- antiparallel SnS<sub>2</sub> homobilayer with an interlayer registry midway between AbC AcB and AbC BaC, planes listed from the bottom, A/B/C for anions, vertical displacement field given as D/ε0, positive values point upward, atomic coordinates frozen: r2SCAN+rVV10 (remark: not checked against measurements) stacking energy with respect to AbC AcB at 2 V/nm 16.49 meV per unit cell